Relaxed structures from a DFT study of a free-standing (101) film of 6 cation layers cut from tetragonal (P42/nmc) HfO2; indexed on a 3.6 × 3.6 × 5.2 Å cell, bare, doped with 2 In for Hf and 1 O vacancy per 45 Å² cell

They can include metastable forms, forms that only their symmetry keeps from distorting, and reference structures, such as a clean host or a free molecule. Many lattices were held, and may come from another functional. Learned potentials proposed many of the starting structures, and made any amorphous part.

A film (22 Hf, 2 In and 47 O atoms), relaxed in r2SCAN+rVV10:
71
Lattice="7.1306 0 0 3.5653 6.2695 0 0 0 30.5" pbc="T T F"
O 7.16 1.074 7.01
O 3.594 0.504 7.305
O 5.5 3.741 7.259
O 8.822 3.74 7.257
Hf 1.726 1.602 8.025
Hf 5.468 1.603 8.029
Hf 3.592 4.557 7.957
Hf 7.161 4.834 7.966
O 3.597 2.667 8.571
O 5.093 5.855 8.612
O 9.223 5.856 8.622
O 7.161 2.643 8.994
O 7.161 5.179 10.027
O 3.593 4.573 10.143
O 2.081 1.45 10.204
O 5.124 1.467 10.219
Hf 3.584 2.654 10.847
Hf 5.284 5.689 10.779
Hf 9.029 5.676 10.802
Hf 7.13 2.503 11.028
O 7.152 0.492 11.275
O 8.807 3.654 11.547
O 5.517 3.722 11.588
O 3.752 2.178 12.755
O 8.715 6.032 12.802
O 5.601 6.121 12.754
O 7.054 2.33 13.105
In 7.185 0.361 13.757
Hf 5.352 3.461 13.833
In 8.848 3.579 13.804
Hf 3.58 0.466 13.972
O 3.604 4.512 14.008
O 7.045 4.584 14.408
O 1.972 1.673 14.732
O 5.165 1.698 14.788
O 7.111 0.273 15.881
O 3.584 0.26 16.058
O 5.281 3.878 16.076
O 8.919 3.874 16.163
Hf 1.778 1.528 16.764
Hf 5.326 1.493 16.826
Hf 7.088 4.625 16.759
Hf 3.539 4.719 16.865
O 7.112 2.428 17.335
O 3.552 2.44 17.4
O 5.28 5.929 17.679
O 8.994 5.93 17.721
O 7.118 4.541 18.842
O 3.578 4.526 18.917
O 1.762 1.767 19.119
O 5.341 1.784 19.115
Hf 3.546 2.627 19.695
Hf 7.12 2.661 19.716
Hf 8.901 5.746 19.78
Hf 5.335 5.751 19.758
O 3.558 0.381 20.353
O 7.114 0.379 20.368
O 5.381 3.866 20.605
O 8.884 3.859 20.593
O 3.56 2.505 21.745
O 7.141 2.484 21.767
O 5.34 5.993 21.986
O 8.898 5.979 21.995
Hf 3.548 0.637 22.573
Hf 7.113 0.598 22.562
Hf 5.35 3.669 22.662
Hf 8.904 3.662 22.664
O 3.562 4.616 23.292
O 7.123 4.603 23.304
O 1.811 1.77 23.49
O 5.336 1.769 23.475
